Crystal & Space group & Case & Theory & Remark & Result \\
\hline
Ta3Ti2V2C7 & R-3m & +1.5% biaxial strain in the (11-20) plane, other dimensions held & PBEsol & - & DOS near E$_{F}$ (about ±0.4 eV) 0.368 states/eV per atom; E$_{strain}$ 10.28 meV per atom; mean biaxial stress (tension positive) 10.61 GPa \\
NbReS$_{2}$Te$_{2}$ & Pmn2$_{1}$, no. 31 & +2.4% biaxial strain in the (001) plane, other dimensions held & r2SCAN+D3(BJ) & - & DOS near E$_{F}$ (about ±0.4 eV) 0.378 states/eV per atom; E$_{strain}$ 15.37 meV per atom; mean biaxial stress (tension positive) 4.360 GPa \\
Ge$_{2}$SiC & Pmm2, no. 25 & at 5 GPa & PW91 & - & DOS near E$_{F}$ (about ±0.4 eV) 0.134 states/eV per atom \\
Ga$_{3}$Al$_{3}$N$_{5}$P & P3m1, no. 156 & - & PBEsol & - & DOS near E$_{F}$ (about ±0.4 eV) 0.058 states/eV per atom \\
LiFe$_{6}$SnGe$_{3}$ & R3m, no. 160 & -2.4% biaxial strain in the (0001) plane, other dimensions held & MS2 & - & DOS near E$_{F}$ (about ±0.4 eV) 0.490 states/eV per atom; spin polarization near the Fermi level -53.19 %; largest atomic spin magnetic moment 1.637 μ_B \\
TaAsI & P-6m2 & - & PBE & - & DOS near E$_{F}$ (about ±0.4 eV) 0.697 states/eV per atom \\
Ir$_{2}$WTiO$_{8}$ & Pm, no. 6 & - & PW91 & - & DOS near E$_{F}$ (about ±0.4 eV) 0.410 states/eV per atom \\
TiNi4As2 & P42/mnm & - & revPBE & - & DOS near E$_{F}$ (about ±0.4 eV) 0.804 states/eV per atom \\
HfZr$_{2}$Ta$_{3}$N$_{6}$ & Pmm2, no. 25 & +1% biaxial strain in the (010) plane & PBEsol & - & DOS near E$_{F}$ (about ±0.4 eV) 0.363 states/eV per atom \\
ordered Pd$_{2}$Ge$_{0.5}$Si$_{0.5}$ & Pmmn, no. 59 & - & r2SCAN & - & DOS near E$_{F}$ (about ±0.4 eV) 0.436 states/eV per atom \\
Ta6O13 & C2/m & +1.6% biaxial strain in the (001) plane & rSCAN & - & DOS near E$_{F}$ (about ±0.4 eV) 0.282 states/eV per atom \\
ordered Hf$_{0.2}$Ti$_{0.8}$Se$_{2}$ & P$\bar{3}$m1, no. 164 & +0.8% biaxial strain in the (0001) plane & PBE+D3(BJ) & doubtful: the average over energy may be far from the value at the Fermi level itself, and can even change the other way & DOS near E$_{F}$ (about ±0.4 eV) 0.293 states/eV per atom \\
ordered Mg$_{0.25}$Cd$_{0.75}$MnO$_{2}$ & P3m1, no. 156 & - & PBEsol & not the ground state; doubtful & DOS near E$_{F}$ (about ±0.4 eV) 0.174 states/eV per atom; spin polarization near the Fermi level 69.12 % \\
W$_{2}$C & Pbcn, no. 60 & +0.8% uniaxial strain along [001] & PBEsol & - & DOS near E$_{F}$ (about ±0.4 eV) 0.473 states/eV per atom; E$_{strain}$ 0.949 meV per atom; axial stress under uniaxial loading (tensile positive) 3.374 GPa \\
Ni4B3 & C2/c & +2% biaxial strain in the (100) plane, other dimensions held & PBE & - & DOS near E$_{F}$ (about ±0.4 eV) 0.461 states/eV per atom; E$_{strain}$ 9.160 meV per atom; mean biaxial stress (tension positive) 8.313 GPa \\
Sr3FeWO7 & I4mm & +1.8% shear strain between [001] and [110] & PBE & doubtful & DOS near E$_{F}$ (about ±0.4 eV) 0.311 states/eV per atom; spin polarization near the Fermi level -47.13 % \\